First-principles data

| Formula | Space group | System | Functional | net spin magnetization summed over all Hf sites [electrons] | net spin magnetization summed over all O sites [electrons] | net spin magnetization summed over all Y sites [electrons] |
|---|---|---|---|---|---|---|
| monoclinic hafnium dioxide | P21/c | vacancy–Y complex (V_{O}–Y_{Hf}), q = 0, S = 1/2, 3-fold coordinated O site with a mean Hf–O distance of 2.08 Å, approximate C1 symmetry | DD-PBE0 on HSE06 geometries | 0.52 | 0.32 | 0.16 |